elemental ruthenium in P63/mmc, #194, substitutional Re on the Ru site at the maximum of the generalized stacking fault energy (GSFE) curve for 1/3[-12-10] slip on the (10-10) plane / RPBE on r2SCAN geometries (remark: not checked against measurements; the reference site may not be converged) / segregation energy at the site closest to the fault plane (negative = bound) 0.010 eV / segregation energy at the lowest-energy site near the fault (negative = bound) -0.067 eV
dissociation of gaseous ZrCl(NH2)3 into ZrCl(NH2)2 and NH2 / r2SCAN-D4//ωB97X-D3(BJ) (remark: not checked against measurements) / bond strength (BDE, 0 K) 4.06 eV
gas-phase reaction Hf(N(CH3)2)4 + Si(OH)(NH2)3 → Hf(OSi(NH2)3)(N(CH3)2)3 + HN(CH3)2, second reactant: a molecular model of a silanol on nitride; surface modeled: silicon nitride / ωB97X-D3(BJ) (remark: the new group bends back onto the metal, which a surface may not allow) / newly formed Hf–O bond distance in product 1 2.04 Å / Mayer bond order (MBO) of the newly formed Hf–O bond in the first product 0.84 / Hirshfeld stockholder charge on the first product's hafnium atom 0.72 e
amorphous InGaZnO4, H atom (of a hydroxyl; nearest O at 1.015 and 1.55 Å; its O has Ga at 1.88 Å (which has 4 O), Ga at 2.06 Å (6 O), In at 2.57 Å (6 O)) at interstitial H (charge -1; as a hydroxyl; nearest metals Ga at 2.4 Å, Ga at 2.5 Å, Ga at 2.7 Å, In at 2.8 Å and Ga at 2.9 Å) / DFT-r2SCAN (remark: such values missed their lab check, which had only other elements; a learned potential made the glass; it may ionize in a larger cell; metals trap two of the electrons, and in HSE06 such forms are almost never as stable as charge +1) / NQCC C_Q for ²H 0.158 MHz / quadrupole asymmetry parameter η 0.10
3R-moly disulfide, Al dopant on a Mo site / DD-RSH-CAM (remark: the carriers may be the host's own; this method missed its lab check) / charge-state transition level (0/-) referenced to the VBM 0.27 eV / charge-state transition level (0/-) under the CBM 1.11 eV / charge-state transition level (-/2-) referenced to the VBM 0.76 eV / charge-state transition level (-/2-) under the CBM 0.63 eV
slab model of the orthorhombic Pca21 HfO2 (111) surface (free-standing, 3 cation layers), c-axis polarization, 45 Å² cell, 4 H2O added to each surface, 1 H⁺ relocated from the positively poled to the negatively poled surface / PBEsol on r2SCAN+rVV10 geometries (remark: not checked against measurements; some molecules are loosely bound and turn easily; sensitive to the arrangement of H) / electron potential energy in vacuum outside the positive polar surface minus that outside the negative one 0.83 eV
GeH(SiH3)(OH)-H + HF2⁻ (aqueous Ge-H cleavage, SiGe cluster model), 3 added explicit waters, c(etchant) = 1 mol/L, along the associative path / DLPNO-CCSD(T)/CBS//B3LYP-D4 plus ωB97M-V/SMD solvation (remark: this method missed its lab check) / Gibbs free energy of the reactant complex relative to the separated reactants at 25 °C 22.5 kJ mol⁻¹ / ΔG‡(TS1) relative to separated reactants (Ge–F formation + 2 H transfers, 25 °C) 57.3 kJ mol⁻¹ / relative Gibbs energy of the intermediate adduct (25 °C, separated reactants taken as zero) 42.7 kJ mol⁻¹ / ΔG_TS2 (Ge-H breaking + H transfer, T = 25 °C, relative to the free reactants) 132.9 kJ mol⁻¹ / ΔG(separated reactants → product complex) at 25 °C 2.4 kJ mol⁻¹
single Ru adatom on Ta(110) with 0.25 ML Zr substituted into the top layer / transition-state theory on RPBE with r2SCAN+rVV10's prefactor (remark: not checked against measurements; the added element's arrangement is assumed) / k_hop per path along the easiest direction (T = 25 °C) 6.8e-10 s⁻¹ / k_hop per path along the easiest direction (T = 100 °C) 1.5e-05 s⁻¹ / k_hop per path along the easiest direction (T = 250 °C) 1.3 s⁻¹ / k_hop per path along the easiest direction (T = 400 °C) 730 s⁻¹